Computed values

[HSE06 on r²SCAN geometries] amorphous InGaZnO4, Zn atom (bonded to 4 O; 2.97 Å from the defect) at an O vacancy holding two H (charge +2; as one H on metal and a hydroxyl; the missing O was bonded to 1 In, 1 Ga and 1 Zn; nearest metals Ga at 1.8 Å, In at 2.4 Å, Zn at 2.5 Å, Zn at 3.0 Å and Ga at 3.6 Å) (remark: such values missed their lab check; a learned potential made the glass): quadrupole coupling C_Q of ⁶⁷Zn = 21.2 MHz